First-principles data

1. Ca2Ta2O7 (Fd-3m), (211) surface: DFT (r2SCAN) surface energy 1.8 J/m²
2. Rb2Cd2Si2O7 (No. 15), (100) facet: r²SCAN+rVV10 surface energy 0.6 J/m²
3. orthorhombic Ba2SiO4, (210) facet: DFT (r2SCAN) surface energy 0.8 J/m²
4. MgCd2Te3 (No. 44), (130) facet: DFT (r2SCAN) surface energy 0.4 J/m²
5. KPaO3 (Pm-3m), (310) surface: DFT (r2SCAN) surface energy 1.1 J/m²
6. La11Mg9Co4 (Cmmm), (120) surface: DFT (r2SCAN) (remark: perhaps lowered by a distortion) surface energy 0.8 J/m²
7. Hf2CuSi4 (Cmcm), (131) surface: r²SCAN+rVV10 surface energy 2.1 J/m²
8. ZnGa3ON3 (Pmn21), (110) surface: DFT (r2SCAN) surface energy 1.8 J/m²